Calculated properties

Within DFT-r2SCAN, Cu2GeHgS3Te (space group Cm, no. 8) is found to have a rms displacement at 298 K (Cu, a) of 0.132 Å, a rms displacement at 298 K (Cu, b) of 0.133 Å, a rms displacement at 298 K (Cu, c) of 0.134 Å, a rms displacement at 298 K (Hg, a) of 0.129 Å, a rms displacement at 298 K (Hg, b) of 0.173 Å and a rms displacement at 298 K (Hg, c) of 0.140 Å.
Within DFT-r2SCAN, Al2FeSSe3 (space group P1, no. 1) (absolute temperature 600 K) is found to have a cubic forces at classical thermal displacements percent of harmonic of 26, a four phonon percent of heat carrying phonons scattering of 17 and a tunnelling percent of conductivity of 3.
Within r2SCAN+U, C4CaNi3O12 (space group R32, no. 155) is found to have a rms displacement along one axis at 0 K (Ca) of 0.050 Å, a rms displacement along one axis at 0 K (Ni) of 0.040 Å, a rms displacement along one axis at 0 K (C) of 0.050 Å and a rms displacement along one axis at 0 K (O) of 0.060 Å.
Ba6Ru3O14 (space group P3) was studied in DFT-r2SCAN, where its mean on site force constant (Ba) equals 98 N/m, its mean on site force constant (Ru) equals 535 N/m and its mean on site force constant (O) equals 155 N/m.
Within DFT-r2SCAN, ZrVGe (space group I4/mmm) (remark: without LO-TO splitting) is found to have a top optical phonon of 287 cm-1.
Within DFT-r2SCAN, scandium nickel phosphide (ScNi6P4) (space group P-6m2, no. 187) is found to have a phonon energy below which half of the resistivity at 77 K lies of 15 meV.
hafnium iridium boride (Hf3Ir5B2) (space group P4/mbm, no. 127) was studied in r2SCAN+SOC (remark: The undoped crystal's own electrons and holes change the coefficient by 10 μV/K or more up to 10²¹ per cm³ at 300 K, up to 10²¹ at 600 K and up to 10²¹ at 900 K, and the second set's often at heavier doping and lower temperature too. Those values, of which some even have their sign reversed, hang on the overlap, and on giving electrons and holes the same relaxation time. r2SCAN can close a real gap. HSE06 gives these bands no gap), where its undoped conductivity over relaxation time (a, 300 K) equals 16 ×10¹⁸ per Ω m s, its undoped conductivity over relaxation time (a, 600 K) equals 17 ×10¹⁸ per Ω m s, its undoped conductivity over relaxation time (a, 900 K) equals 19 ×10¹⁸ per Ω m s, its undoped conductivity over relaxation time (c, 300 K) equals 1400 ×10¹⁸ per Ω m s, its undoped conductivity over relaxation time (c, 600 K) equals 1400 ×10¹⁸ per Ω m s and its undoped conductivity over relaxation time (c, 900 K) equals 1400 ×10¹⁸ per Ω m s.
iron monoaluminide (space group P4/mmm, no. 123) (absolute temperature 300 K) was studied in DFT-r2SCAN (remark: metallic, and in good metals electrons carry most of the heat; the lattice part leaves out scattering by electrons, so may be too high), where its lattice thermal conductivity equals 10 W/(m K), its isotopically pure lattice thermal conductivity equals 10 W/(m K), its lattice thermal conductivity in 100 nm grains equals 8.1 W/(m K), its lattice thermal diffusivity equals 3.5 mm²/s, its isochoric heat capacity equals 2.90 MJ/(m³ K) and its heat capacity weighted anharmonic linewidth percent of frequency equals 6.8.
Within DFT-r2SCAN, Zr2FePtSb2 (space group I-42d) is found to have a vibrational free energy (50 K) of 31 meV/atom, a vibrational free energy (100 K) of 28 meV/atom, a vibrational free energy (200 K) of 10 meV/atom, a vibrational free energy (298 K) of -19 meV/atom, a vibrational free energy (600 K) of -150 meV/atom and a vibrational free energy (1000 K) of -384 meV/atom.
CaO12P4V (space group C2/c, no. 15) was studied in r2SCAN+U, where its highest phonon frequency equals 1363 cm-1, its highest longitudinal phonon frequency at gamma equals 1351 cm-1, its mean phonon frequency equals 522 cm-1, its Debye temperature of the mean phonon frequency equals 1001 K, its widest phonon gap equals 114 cm-1 and its zero point energy equals 97.0 meV/atom.
Within r2SCAN+SOC, lanthanum silver sulfide (LaAg3S3) (space group R-3, no. 148) is found to have a undoped conductivity over relaxation time (a, 900 K) of 0.00032 ×10¹⁸ per Ω m s and a undoped conductivity over relaxation time (c, 900 K) of 0.00042 ×10¹⁸ per Ω m s.
tin niobate (space group R3, no. 146) was studied in DFT-r2SCAN, where its electronic permittivity equals 5.42, its refractive index equals 2.33, its birefringence equals 0.041, its reflectance below the gap equals 0.159, its electronic polarisability equals 17.8 Å³ per formula unit and its highest polar longitudinal frequency equals 937 cm-1.
Within DFT-r2SCAN, Gd2Hf2O5S2 (space group I4/mmm) (at 600 K) is found to have a lattice thermal conductivity of 3.4 W/(m K), an isotopically pure lattice thermal conductivity of 3.4 W/(m K), a lattice thermal conductivity in 100 nm grains of 2.6 W/(m K), a lattice thermal diffusivity of 1.5 mm²/s, an isochoric heat capacity of 2.35 MJ/(m³ K) and a heat capacity weighted anharmonic linewidth percent of frequency of 5.5.
Within r2SCAN+rVV10, PS2Se2Y (space group P-1, no. 2) is found to have a theoretical least direct gap of 2.13 eV.
B2Ca2GeO7 (space group P-42_1m, no. 113) was studied in DFT-r2SCAN, where its strongest Raman line equals 827 cm-1, its strongest Raman line percent of area equals 40, its strongest Raman line efficiency equals 51 ×10⁻⁹ per cm per sr, its total Raman efficiency equals 130 ×10⁻⁹ per cm per sr and its mean electronic permittivity equals 3.12.
In3SnO6 (space group R-3) was studied in DFT-r2SCAN, where its rms displacement along one axis at 0 K (In) equals 0.034 Å, its rms displacement along one axis at 0 K (Sn) equals 0.032 Å and its rms displacement along one axis at 0 K (O) equals 0.058 Å.